Calculated properties

Within r2SCAN with hybrid band edges, amorphous Al0.5Zr0.5O1.5N0.17 on GaN (remark: a learned potential made the glass) is found to have a valence-edge offset (barrier for holes) of 0.527 eV. ZrNb3Re4 (No. 229) was studied in DFT (r2SCAN), where its cell volume per atom equals 16.6 Å3/atom. Within r2SCAN+rVV10, AlF3(01-12) [R-3c] grown on TeO3(01-12) [R-3c] is found to have an ideal work of separation of 2.42 J m⁻², a shortest interatomic distance across the interface of 1.82 angstrom and an interface dipole Δ of 0.700 eV. BaF2(110) [Fm-3m] grown on SiB3(010) [Imma] was studied in r2SCAN+rVV10, where its ideal work of separation equals 0.921 J m⁻², its shortest interatomic distance across the interface equals 1.82 angstrom and its interface dipole Δ equals -2.79 eV. Within r2SCAN+rVV10, Fm-3m Au(111) on Pnma GdGaO3(100) (remark: this method failed a lab check: work of separation) is found to have an ideal work of separation of 0.962 J m⁻². Within r2SCAN+rVV10 with HSE06 band edges, Cmcm CaSO4(001) on P63mc ZnO(10-10) is found to have a valence band step from the substrate to the film of -1.73 eV and a conduction band step from the substrate to the film of 3.97 eV. Within r2SCAN+rVV10, RuO2(110) [P42/mnm] grown on InAs(110) [F-43m], coincidence cell 2 (remark: this method failed a lab check: work of separation) is found to have an ideal work of separation of 1.15 J m⁻². Within DFT (PBEsol), the (10-12) surface of Y3P (P63/mmc) is found to have a surface energy σ of 1.03 J m⁻². P63mc BeO(10-10) on R-3m RbYS2(10-14) was studied in r2SCAN+rVV10 with HSE06 band edges, where its valence band step from the substrate to the film equals -2.62 eV and its conduction band step from the substrate to the film equals 3.75 eV. ScF3(110) [Pm-3m] grown on Bi2O2Se(103) [I4/mmm] was studied in r2SCAN+rVV10, where its ideal work of separation equals 0.746 J m⁻², its shortest interatomic distance across the interface equals 2.06 angstrom and its interface dipole Δ equals 1.23 eV. Within r2SCAN+rVV10, Y2Ge2O7(100) [P43212] grown on LaSb5O12(10-11) [R-3m] is found to have an ideal work of separation of 1.60 J m⁻², a shortest interatomic distance across the interface of 1.93 angstrom and an interface dipole Δ of 0.108 eV. Co2MnSi(110) [Fm-3m] grown on CaS(100) [Fm-3m] was studied in r2SCAN+rVV10 (remark: this method failed a lab check: work of separation), where its ideal work of separation equals 0.909 J m⁻².